DFT results

Formula & Space group & System & Method & Strain energy per atom [meV per atom] & Longitudinal stress in uniaxial tension (+) or compression (−) [GPa] \\
\hline
AgAlS2 & P3m1 & +0.5% uniaxial strain along [11-20] & r2SCAN & 0.142 & 0.545 \\